| crystal | symmetry | case | functional | remark | result |
|---|---|---|---|---|---|
| willemite-II N₄Si₃ | - | (111) biaxial strain, ε = -1.5% | GFN1-xTB (tight binding) | - | energy relative to the unstrained structure 6.448 meV atom⁻¹; avg. in-plane stress (+ = tension) -6.708 GPa |
| MgO₂Zn | Cm | uniaxially strained by +4.5% along [001] | PW91 | doubtful: it includes the strain energy of another functional's geometry | energy relative to the unstrained structure 8.698 meV atom⁻¹ |
| GeO₂ | C2/c | (001)-plane biaxial strain: +1.6%, cell clamped out of plane | GGA-PBE | - | energy relative to the unstrained structure 1.349 meV atom⁻¹; avg. in-plane stress (+ = tension) 1.156 GPa |
| GePt₈Si₇ | Pm | under uniaxial strain of -3% in the [001] direction, other dimensions fixed | SevenNet-l3i5 (machine-learned potential) | - | energy relative to the unstrained structure 10.01 meV atom⁻¹; σ (uniaxial, tension positive) -7.163 GPa |